Formula	Symmetry	Functional	Result
Ca$_4$Sb$_2$Se	P$\bar{6}$m2	PET-OMat-S (machine-learned potential)	G$_{Hill}$ 9.27 GPa; Young's modulus (Voigt–Reuss–Hill average) 25.39 GPa; C$_{11}$ 49.64 GPa; C$_{12}$ 33.91 GPa; C$_{13}$ 19.32 GPa; C$_{33}$ 50.08 GPa
Mg$_2$Hg$_2$SeTe$_3$	Pm	GGA-PBEsol	G$_{Hill}$ 11.79 GPa; Young's modulus (Voigt–Reuss–Hill average) 32.21 GPa
BaSrLaRuO6	R3	MACE-MPA-0 (machine-learned potential)	G$_{Hill}$ 40.16 GPa; Young's modulus (Voigt–Reuss–Hill average) 107.8 GPa; highest zone-center phonon frequency of the computed cell 695.1 cm^-1; E$_{mix}$ (ref. Ba$_2$LaRuO$_6$ and Sr$_2$LaRuO$_6$, both R$\bar{3}$) 8.411 meV atom⁻¹; ν$_{VRH}$ 0.343; isotropic aggregate V$_P$ 5.311 km s⁻¹
Ge$_2$SeS	Pm	rVV10	G$_{Hill}$ 22.20 GPa; Young's modulus (Voigt–Reuss–Hill average) 56.00 GPa; E$_{mix}$ (ref. GeS and GeSe, both R3m) 6.728 meV atom⁻¹; ν$_{VRH}$ 0.261; isotropic aggregate V$_P$ 3.888 km s⁻¹; speed of sound (shear waves, polycrystal) 2.210 km s⁻¹